{"formula": "PbHfSrBaO6", "sg": "Pmm2", "case": "constrained to the BaSrHfTiO6 lattice", "xc": "vdW-DF2", "m_e* [m_0]": 0.32}
{"formula": "Ga2SeS", "sg": "P-6m2", "xc": "PBE0@PBE", "calculated electronic band gap [eV]": 2.49}